DFT (LDA) gives Na/In co-doped rocksalt ZnO with 25% Na and 25% In on the cation sites (stress-free, one quasi-random Zn24Na12In12O48 cell) (remark: the same calculation in HSE06 missed its lab check) a calculated E_gap (counting any defect levels) of 1.21 eV.